Calculated properties

Formula  Space group  Case  Method  Remark  Theoretical electronic band gap [eV]  experiment
CoAgSn8  C222, orthorhombic  -  vdW-DF-cx  -  0.00  -
WSSe  -  sheet, -1.5% biaxial strain in its plane  DFT (PBE)  -  1.79  -
Ag2YInTe4  I-4, tetragonal  -  GW (G0W0@PBE)  -  1.77  -
ordered Co2Hf0.5Ti0.5Ge2  Cmmm, orthorhombic  -  DFT (PBE)  -  0.00  -
nickel(III) phosphate  P3_121, trigonal  -  B3LYP  -  2.32  -
SiO2  P42/mnm  on the lattice of GeO2  r2SCAN meta-GGA  -  3.51  unstrained SiO2 (quartz, P3121): band gap = 9.0 eV (approximate)
L11 PtCu  -  6 GPa  DFT (PBEsol)  -  0.00  -
Pd5AlI2  -  isolated sheet, uniaxially strained in-plane by -1.5%, normal to a shortest lattice vector  DFT (PBEsol)  -  0.00  -
KLaHfSnO6  P4mm, tetragonal  -  vdW-DF-C09  -  2.78  -
ordered Zn0.5Hg0.5S0.5Se0.5  R3m, rhombohedral  biaxially strained by +1% in the (0001) plane  DFT (PBE)  -  0.27  -
ordered In0.75Ga0.25Se0.75S0.25  P3m1, trigonal  biaxially strained by +1.5% in the (0001) plane  PBE+D3(BJ)  doubtful: the gap is so narrow that the bands may be crossed or inverted  0.12  -
Sc5Pb3  P63/mcm  -  r2SCAN meta-GGA  -  0.00  -